Simulation summary

r2SCAN on r2SCAN+rVV10 geometries predicts that a surface N atom (bonded to 3 Si; 2.0 Å below the adsorbate-free surface's top heavy atom) beside reacted GaMe3 (split into CH3Ga (on N) and 2 × CH3 (on Si)) on pristine β-Si₃N₄(101̄0) (surface concentration Γ = 0.76 nm⁻²) (remark: other products may be lower) has a Bader charge of N (ground state) of -2.31 e and a Bader charge of N (with the core hole, counting its charge) of -1.73 e.

r2SCAN meta-GGA predicts that an In atom (bonded to 5 O and 1 H; to 6 O without the defect; 2.16 Å from the defect) at an O vacancy holding one H (charge +1; as H on metal; the missing O was bonded to 2 In and 2 Ga; nearest metals Ga at 2.0 Å, In at 2.0 Å, In at 2.2 Å, Ga at 2.5 Å and Ga at 3.7 Å) in amorphous In-Ga oxide (In:Ga = 2:1) (remark: not checked against measurements; a learned potential made the glass; without the cell's charged background, about 0.2 eV higher per unit of positive charge; with the core hole its sign may differ) has an initial-state In 1s binding-energy shift (relative to its element's mean in the defect-free film) of 0.09 eV and an initial-state In 1s binding-energy shift (relative to the same atom without the defect) of 0.26 eV.

optB88-vdW//rev-vdW-DF2 predicts that the reaction Ir(C2H4)2(Cp)* → Ir(C2H4)(Cp)* + C2H4* on Si-terminated IrSi(011) (axes b < a < c) (remark: the same calculation in rev-vdW-DF2 missed its lab check; the saddle has no imaginary mode on a rigid slab) has an activation barrier from the adsorbed reactant of 0.68 eV and an energy of the transition state relative to the gas-phase reactant of -1.01 eV.

ωB97X-V gives the gas-phase protolysis Ni(dmap)2 + N2H4 → Ni(NH2NH)(dmap) + Hdmap (Hdmap: 1-dimethylamino-2-propanol, dmap: 1-dimethylamino-2-propoxide) a Ni-N distance (new bond in the first product) of 1.85 Å, a Ni-N Mayer bond order (new bond in the first product) of 1.41 and a Hirshfeld charge on the Ni in the first product of 0.12 e.

r2SCAN+rVV10 gives a single W adatom on two layers of pseudomorphic Ir on Rh(111) (remark: not checked against measurements; the program warned about an electronic state; the slab's magnetism may be an artefact; the added element's arrangement is assumed) a hopping diffusion barrier in the easiest direction of 0.647 eV.

ωB97M-V//ωB97X-D3(BJ) gives the gas-phase ligand exchange VCl4 + SiH(CH3)3 → VHCl3 + SiCl(CH3)3 a Eckart tunneling factor at the highest transition state (100 °C) of 1, a Eckart tunneling factor at the highest transition state (200 °C) of 1, a Eckart tunneling factor at the highest transition state (300 °C) of 1 and a Eckart tunneling factor at the highest transition state (400 °C) of 1.

DD-r2SCAN + one-dimensional multiphonon theory with HSE06 coupling predicts that a pair made of interstitial hydrogen and a native oxygen interstitial in c-indium sesquioxide (spin magnetic moments of 1 and 0 μB in charge states +2 and +1, respectively, metastable in charge state +1) (remark: the pair isn't bound at some charges; the host also self-traps holes; the repulsion is overstated; such values missed their lab check badly, and real capture can be far faster) has a direct multiphonon capture cross-section at 300 K (hole capture at charge +1) of 3.5e-20 cm².

HSE06 on r2SCAN geometries gives a Ga atom (bonded to 4 O; 3.37 Å from the defect) at an O vacancy holding one H (charge +1; as H on metal; the missing O was bonded to 2 In and 1 Ga; nearest metals Ga at 1.8 Å, In at 2.1 Å, In at 2.6 Å, In at 3.2 Å and In at 3.7 Å) in amorphous In-Ga-Zn oxide (In:Ga:Zn = 3:1:1) (remark: such values missed their lab check; a learned potential made the glass) a quadrupole coupling C_Q of ⁷¹Ga of -16.5 MHz.

HSE06-D3(BJ)//r2SCAN+rVV10 gives the reaction Fe(acac)2* + F* + Sn(acac)2(g) → Fe(acac)3* + SnF(acac)(g) at a top Fe atom (originally bonded to 5 F) on (011̄2) FeF₃ at the fivefold site (surface area of 1.33 nm² per cell) (remark: not checked against measurements; a state may be metastable; crowded by its periodic images) a reaction energy of the ligand's uptake of 1.14 eV.

r2SCAN+rVV10 predicts that a neutral Sb atom on Ge's site in clean adatom-covered Ge(111)-(2×2) surface (A = 1.66 nm² per surface cell) (remark: its electronic state is in doubt) has a mean length of the Sb atom's bonds to the host (in the second atomic layer) of 2.67 Å.

dielectric-dependent range-separated hybrid r2SCAN gives As adatom on free-standing monolayer 2H-WSe₂ (remark: the same atoms are lower as another defect; such values missed their lab check) a transition level above valence band (+1/0) of 0.46 eV, a transition level below conduction band (+1/0) of 2.11 eV, a transition level relative to the vacuum level (+1/0) of -5.30 eV, a transition level above valence band (0/-1) of 2.17 eV, a transition level below conduction band (0/-1) of 0.40 eV and a transition level relative to the vacuum level (0/-1) of -3.59 eV.

r2SCAN meta-GGA predicts that a Ge vacancy near the interface of HfO₂/SiO₂ on Si₀.₅Ge₀.₅(001) pseudomorphically strained to Si (1.7 Å into the Si0.5Ge0.5 from interface 1, the upper (001) face of Si0.5Ge0.5 against SiO2, at a site bonded to 4 Si, Fermi level at the VBM of Si0.5Ge0.5, against Ge) (remark: one site in one model; the defect moves or rebonds away from this site; not converged with the cell's size; not checked against measurements) has a formation energy (charge +1) of 3.50 eV.

PBE0-D3(BJ)/SMD//B3LYP-D4 gives the Si–Si oxidation reaction between the HO₂⁻ anion and the SiF₃–SiH(SiH₃)₂ molecular cluster model of silicon in water (3 more waters included explicitly, 1 mol dm⁻³ etchant, oxidation proceeds stepwise) (remark: this method missed its lab check; no saddle was found, so a constrained structure stands in for it) a Gibbs energy of the first transition state relative to the separated reactants (Si-O forms, 25 °C) of 25.5 kJ/mol.

r2SCAN+rVV10 predicts that a bilayer of α-In2Se3-type In2S3 (fourfold side down) on α-In2Se3-type In2S3 (fourfold side up) in AcBbA AbBcA stacking (under a vertical pressure of 4 GPa, sites lettered from the bottom, anions in capitals) (remark: not checked against measurements; a layer's own planes slip at some shifts, so it may keep its form only by symmetry) has an energy (enthalpy) relative to AcBbA BcCaB stacking of 322.71 meV per unit cell and an interlayer spacing between the facing atomic planes of 3.300 Å.

RPBE on r2SCAN geometries predicts that solute V atoms in tantalum heminitride [P3̄1m, no. 162] (chemical potentials bounded by the elemental phases or spontaneous vacancy formation, competing compounds not considered) (remark: the same calculation in r2SCAN missed its lab check) has an equilibrium activation energy of diffusion by Ta vacancies, from its most stable site (Ta-rich) of 5.47 eV and an equilibrium activation energy of diffusion by Ta vacancies, from its most stable site (N-rich) of 4.29 eV.

r2SCAN with HSE06 band edges gives aluminum-site niobium in normal spinel magnesium aluminium oxide a highest stable charge of 2 e and a lowest stable charge of -1 e.